Q: What does ωB97M-V//ωB97X-D3(BJ) give for the gas-phase dissociation SbH2(OMe) → SbH(OMe) + H (remark: not checked against measurements)?
A: The BDE at 0 K is 2.73 eV.

Task: estimate the scalar-relativistic LDA result for an isolated neutral B–Fe atom pair (lowest potential curve found, separated-atom asymptote set to zero) (remark: not checked against measurements).
Answer: interatomic potential at 0.1 Å 9342.7 eV, interatomic potential at 0.125 Å 6526.1 eV, interatomic potential at 0.15 Å 4772.3 eV, interatomic potential at 0.2 Å 2751.3 eV, interatomic potential at 0.25 Å 1693.4 eV and interatomic potential at 0.3 Å 1101.2 eV

Q: What does r2SCAN give for wurtzite AlN with Sr on 4.17% of the cation sites and Sn on 4.17% of the cation sites (stress-free, one quasi-random Al44Sr2Sn2N48 cell)?
A: The stiffened longitudinal acoustic velocity along c is 10.11 km s⁻¹.

Task: estimate the detailed balance with unit sticking on r2SCAN+rVV10//rev-vdW-DF2 result for WO2I adsorbed on Si-terminated tetragonal WSi2(112) (remark: the same calculation in rev-vdW-DF2 missed its lab check on binding energies).
Answer: log10 k_des (s⁻¹) at 200 °C -38.3, log10 k_des (s⁻¹) at 300 °C -28.3 and log10 k_des (s⁻¹) at 400 °C -21.3

Task: estimate the harmonic transition-state theory on optB88-vdW//rev-vdW-DF2 result for the Langmuir–Hinshelwood step Al(CH3)3F* + RhF5* → Al(CH3)2F* + Rh(CH3)F5* on Rh(111) (remark: the same calculation in rev-vdW-DF2 missed its lab check on barriers; only an estimate, as no saddle converged; further bonds break past the saddle).
Answer: 300 °C reverse rate constant per site at unit coverages, log10(k/s⁻¹) 0.1

Task: estimate the LAK on r2SCAN geometries result for a Zn atom (neighbours O at 1.92, 1.93, 1.99 and 2.00 Å; H at 2.12 Å; nearest metal Zn at 2.69 Å; 2.12 Å from the defect) at interstitial H (charge 0; as H on metal; nearest metals Zn at 1.7 Å, Zn at 1.8 Å, Zn at 2.1 Å, Zn at 3.0 Å and Zn at 3.1 Å) in amorphous In-Zn mixed oxide with a molar In-to-Zn ratio of 1:5 (remark: a learned potential made the glass; the structure isn't a minimum in HSE06; the isotropic part lacks core polarization; this form is never the stable one in HSE06).
Answer: isotropic ⁶⁷Zn hyperfine coupling constant -19.7 MHz, smallest-magnitude ⁶⁷Zn A-tensor principal component -14.2 MHz, principal value of A(⁶⁷Zn) with the second-largest magnitude -18.8 MHz and largest-magnitude ⁶⁷Zn A-tensor principal component -26.1 MHz

Q: What does PBEsol (partly with r2SCAN force constants) + T-matrix and Boltzmann transport give for Bi incorporated on the P sublattice (Bi_P) in ZB indium phosphide (neutral charge state) (remark: the same calculation in r2SCAN missed its lab check)?
A: The defect concentration at which κ_latt(300 K) is 10% below its defect-free value is 1.3e+18 cm^-3 and the defect concentration at which κ_latt(300 K) is 50% below its defect-free value is 3.8e+19 cm^-3.

Q: What does r2SCAN give for a Ga atom (bonded to 4 O; 2.98 Å from the defect) at interstitial H (charge +1; as a hydroxyl; nearest metals Ga at 2.5 Å, Zn at 2.7 Å, In at 2.9 Å, Ga at 3.0 Å and In at 3.0 Å) in reduced-density amorphous InGaZnO4 (ρ = 5.24 g cm⁻³) (remark: not checked against measurements; a learned potential made the glass; without the cell's charged background, about 0.2 eV higher per unit of positive charge; with the core hole its sign may differ)?
A: The Ga 1s XPS binding energy shift (initial-state approximation) referenced to the mean of all Ga sites in the defect-free film is 0.45 eV and the Ga 1s binding energy shift without final-state effects, relative to the same atom in the absence of the defect is 0.19 eV.

Task: estimate the r2SCAN+rVV10//rev-vdW-DF2 result for the reaction WO2Cl2* + B* → WO2Cl* + BCl* on the W(110) surface (remark: this method puts whole depositions too far uphill; a pose with a barely broken bond is lower).
Answer: reaction energy with each species adsorbed separately -0.01 eV

Q: What does transition-state theory on PBEsol with r2SCAN+rVV10's prefactor give for a single tungsten adatom on Mo(110) whose surface layer is a quarter Sn (remark: not checked against measurements; the added element's arrangement is assumed)?
A: The single-path hopping rate in the most favorable direction at 25 °C is 3.5e-23 s⁻¹, the single-path hopping rate in the most favorable direction at 100 °C is 3.5e-16 s⁻¹, the single-path hopping rate in the most favorable direction at 250 °C is 3.2e-08 s⁻¹ and the single-path hopping rate in the most favorable direction at 400 °C is 0.00085 s⁻¹.

Task: estimate the r2SCAN result for interstitial O in amorphous In-Ga-Zn oxide (In:Ga:Zn = 5:1:3) (at a site where it rests at charge 0 as a peroxide ion, with O bonded to In at 2.17 Å, In at 2.21 Å, and O bonded to Zn at 2.00 Å, Zn at 2.07 Å, Zn at 2.19 Å) (remark: a learned potential made the glass; not checked against measurements, and a related check on crystals missed; the RPA puts such levels lower in energy; one site in one model).
Answer: (0/2-) level's depth below the conduction band minimum 0.79 eV

Task: estimate the ωB97X-D3(BJ) result for the transition state of the gas-phase ligand exchange InF3 + Si2H6 → InHF2 + SiH3SiH2F (singlet path).
Answer: In-F distance (breaking bond) 2.10 angstrom, MBO of the breaking In–F bond 0.38, Si-H distance (breaking bond) 1.72 angstrom, MBO of the breaking Si–H bond 0.49, incipient In–H bond distance 1.83 angstrom and Mayer bond order of the developing indium–hydrogen bond 0.46

Task: estimate the LDA on PBEsol geometries result for randomly placed interstitial N atoms in IrAl (Pm-3m) (6.1 per 100 lattice sites, begun on the site that a DFT search chose) (remark: the interstitials may not be on their most stable site; many interstitials left their starting site; a cell changed shape, which a film might not allow; not fully relaxed).
Answer: DOS at EF 0.22 states/(eV atom)

Q: What does HSE06 give for La incorporated on the W sublattice (La_W) in tungstenite (tungsten disulfide) (#194) (remark: the carriers may be the host's own; not converged with the cell's size; less sure for a partly filled d or f shell; not checked against measurements)?
A: The (0/-) level relative to the valence band maximum is 0.33 eV, the (0/-) level's depth below the conduction band minimum is 1.26 eV, the (-/2-) level relative to the valence band maximum is 0.73 eV and the (-/2-) level's depth below the conduction band minimum is 0.86 eV.

Task: estimate the transition-state theory with Eckart tunneling on CCSD(T)//ωB97X-D3(BJ) result for the gas-phase abstraction Zn(CH3)2 + H → Zn(CH2)(CH3) + H2 (remark: this method's rates of abstraction were about tenfold off measurements; its basis overbinds saddles with such heavy atoms, so the barrier is probably too low).
Answer: log10 of the bimolecular rate constant in cm³/(molecule·s) at 100 °C (high-pressure limit) -15.0, log10 of the bimolecular rate constant in cm³/(molecule·s) at 200 °C (high-pressure limit) -14.1, log10 of the bimolecular rate constant in cm³/(molecule·s) at 300 °C (high-pressure limit) -13.4 and log10 of the bimolecular rate constant in cm³/(molecule·s) at 400 °C (high-pressure limit) -12.9

Q: What does r2SCAN+rVV10 give for wurtzite-type AlN with magnesium substituted on 8.33% and silicon on 8.33% of the cation sites ((0001) layer biaxially strained by -1%, one quasi-random Al40Mg4Si4N48 structure, one polar domain) (remark: this method missed its lab check)?
A: The effective piezoelectric coefficient d33,f of a clamped film along the film normal is 3.34 pm/V.